Ga3Ni2Mn (space group No. 123), (1 1 0) slab, 3.9 Å thick layer | HSE06 (remark: doubtful) | net magnetization 0.64 μ_B/atom
CuSn2As3 (space group Cc), S substituting for As (site 2 of 3), 1 in 18 | PBEsol+U | calculated E_gap (HOMO-LUMO) 0.000 eV
A15 PtTa3 | AM05 (remark: doubtful: it includes the strain energy of another functional's geometry) | formation energy per atom -0.42 eV/atom
Cu3Au4Ni (space group No. 47), neutral copper antisite on the nickel site, 32-atom supercell | r2SCAN | density of states N(E) averaged over approximately E_F ± 0.4 eV 0.392 states/eV per atom